Formula	System	Theory	Remark	Band position (harmonic approximation) [cm-1]	Harmonic wavenumber after deuteration (H → D) [cm-1]
α-cristobalite SiO2(101) slab bearing 4.9 single silanols (≡Si-OH) per square nanometer of surface	band of the symmetric Al-C stretch of CH3 bonded to Al (one mode per cell) at the reacting site after the step Hf-O-H* + AlMe3 → Hf-O-AlMe2* + CH4 (earlier: HfCl4 binds at O-H and loses Cl as HCl, then H2O replaces the grafted group's Cl with OH, releasing HCl (three times)), A_cell = 1.6 nm²	r2SCAN+rVV10	such values missed their lab check in r2SCAN+rVV10; the product may have lower forms	566	511